a-InGaZnO (In:Ga:Zn = 4:2:3), In atom (bonded to 5 O; 3.61 Å from the defect) at an O vacancy (charge 0; the missing O was bonded to 2 In and 1 Zn; nearest metals In at 1.8 Å, Zn at 2.0 Å, In at 2.1 Å, In at 3.5 Å and Ga at 3.5 Å) by DFT-r2SCAN (remark: such values missed their lab check, which had only other elements; a learned potential made the glass; the sign means little, as η is near 1) -> quadrupole coupling C_Q of ¹¹⁵In 178 MHz, field-gradient asymmetry η 0.95
amorphous In-Zn oxide (In:Zn = 2:1), In atom (bonded to 6 O; 3.87 Å from the defect) at an O vacancy with one H 3.8 Å away (charge -1; as H on metal; the missing O was bonded to 3 In and 1 Zn; the metals nearest to the vacant site are Zn at 1.8 Å, In at 1.8 Å, In at 2.2 Å, Zn at 2.9 Å and In at 3.2 Å) by DFT-r2SCAN (remark: such values missed their lab check, which had only other elements; a learned potential made the glass; it may ionize in a larger cell; metals trap two of the electrons, and in HSE06 such forms are almost never as stable as charge +1) -> quadrupole coupling C_Q of ¹¹⁵In 230 MHz, field-gradient asymmetry η 0.62
amorphous indium zinc oxide with an atomic In:Zn ratio of 1:2, In atom (bonded to 5 O; to 6 O without the defect; 3.42 Å from the defect) at an O vacancy with two H 4.3 Å away (charge 0; as two H on metals; the missing O was bonded to 4 In; the metals nearest to the vacant site are In at 2.2 Å, In at 2.7 Å, In at 2.7 Å, In at 2.9 Å and Zn at 3.0 Å) by LAK on r2SCAN geometries (remark: such values missed their lab check, which had only other elements; a learned potential made the glass; includes a lasting rearrangement of the glass) -> quadrupole coupling C_Q of ¹¹⁵In 260 MHz
amorphous indium gallium oxide with an atomic In:Ga ratio of 1:2, In atom (with a share of the trapped electrons; neighbours O at 2.14, 2.18, 2.25 and 2.31 Å; nearest metal Ga at 2.71 Å; 1.82 Å from the defect) at an O vacancy (charge 0; the missing O was bonded to 1 In and 2 Ga; nearest metals Ga at 1.7 Å, In at 1.8 Å, Ga at 2.4 Å, Ga at 3.4 Å and Ga at 3.4 Å) by HSE06 on r2SCAN geometries (remark: such values missed their lab check, which had only other elements; a learned potential made the glass; it may ionize in a larger cell) -> quadrupole coupling C_Q of ¹¹⁵In -261 MHz, field-gradient asymmetry η 0.70
a-InGaZnO (In:Ga:Zn = 3:1:1), In atom (bonded to 6 O; 3.51 Å from the defect) at an O vacancy holding one H (charge -1; as H on metal; the missing O was bonded to 2 In, 1 Ga and 1 Zn; nearest metals Zn at 2.0 Å, Ga at 2.1 Å, In at 2.3 Å, In at 2.5 Å and In at 3.2 Å) by HSE06 on r2SCAN geometries (remark: such values missed their lab check, which had only other elements; a learned potential made the glass; it may ionize in a larger cell; metals trap two of the electrons, and in HSE06 such forms are almost never as stable as charge +1) -> quadrupole coupling C_Q of ¹¹⁵In 247 MHz
amorphous indium zinc oxide with an atomic In:Zn ratio of 5:1, In atom (bonded to 5 O; to 6 O without the defect; 3.69 Å from the defect) at interstitial H (charge -1; as H on metal; nearest metals In at 1.7 Å, In at 1.8 Å, In at 2.7 Å, Zn at 3.4 Å and Zn at 3.6 Å) by HSE06 on r2SCAN geometries (remark: such values missed their lab check, which had only other elements; a learned potential made the glass; usually not the lowest form at this charge) -> quadrupole coupling C_Q of ¹¹⁵In 318 MHz
amorphous indium gallium oxide with an atomic In:Ga ratio of 3:1, In atom (bonded to 5 O; 3.43 Å from the defect) at two interstitial H from a split H2 (charge 0; as one H on metal and a hydroxyl; the metals nearest to either H are In at 1.9 Å, In at 2.4 Å, Ga at 2.4 Å, In at 2.5 Å and In at 2.9 Å) by DFT-r2SCAN (remark: such values missed their lab check, which had only other elements; a learned potential made the glass; the sign means little, as η is near 1) -> quadrupole coupling C_Q of ¹¹⁵In 128 MHz, field-gradient asymmetry η 0.95
amorphous indium gallium oxide with an atomic In:Ga ratio of 2:1, In atom (bonded to 6 O; 2.78 Å from the defect) at interstitial H (charge -1; as a hydroxyl; nearest metals In at 2.8 Å, In at 2.9 Å, Ga at 2.9 Å, In at 3.0 Å and In at 3.1 Å) by DFT-r2SCAN (remark: such values missed their lab check, which had only other elements; a learned potential made the glass; metals trap two of the electrons, and in HSE06 such forms are almost never as stable as charge +1; includes a lasting rearrangement of the glass) -> quadrupole coupling C_Q of ¹¹⁵In 308 MHz, field-gradient asymmetry η 0.61
amorphous In2O3, In atom (bonded to 5 O; to 6 O without the defect; 2.62 Å from the defect) at an O vacancy with one H 2.6 Å away (charge -1; as H on metal; the missing O was bonded to 4 In; the metals nearest to the vacant site are In at 1.8 Å, In at 2.1 Å, In at 2.3 Å, In at 3.0 Å and In at 3.9 Å) by LAK on r2SCAN geometries (remark: such values missed their lab check, which had only other elements; a learned potential made the glass; it may ionize in a larger cell; metals trap two of the electrons, and in HSE06 such forms are almost never as stable as charge +1) -> quadrupole coupling C_Q of ¹¹⁵In 288 MHz
amorphous indium gallium oxide with an atomic In:Ga ratio of 1:1, In atom (bonded to 5 O; 3.81 Å from the defect) at an O vacancy (charge +2; the missing O was bonded to 3 Ga; nearest metals Ga at 2.2 Å, Ga at 2.2 Å, Ga at 2.8 Å, Ga at 2.9 Å and Ga at 3.5 Å) by LAK on r2SCAN geometries (remark: such values missed their lab check, which had only other elements; a learned potential made the glass; the sign means little, as η is near 1) -> quadrupole coupling C_Q of ¹¹⁵In 225 MHz
a-InGaZnO (In:Ga:Zn = 2:3:1), In atom (bonded to 6 O at 2.14 to 2.21 Å), no defects, quench #7 by DFT-r2SCAN (remark: such values missed their lab check, which had only other elements; a learned potential made the glass) -> quadrupole coupling C_Q of ¹¹⁵In 90 MHz, field-gradient asymmetry η 0.66
a-InGaZnO (In:Ga:Zn = 4:1:1), In atom (bonded to 6 O; 2.76 Å from the defect) at an O vacancy holding two H (charge +2; as one H on metal and a hydroxyl; the missing O was bonded to 3 In; nearest metals In at 2.1 Å, In at 2.1 Å, In at 2.2 Å, In at 3.0 Å and In at 3.5 Å) by LAK on r2SCAN geometries (remark: such values missed their lab check, which had only other elements; a learned potential made the glass; the structure isn't a minimum in HSE06) -> quadrupole coupling C_Q of ¹¹⁵In -193 MHz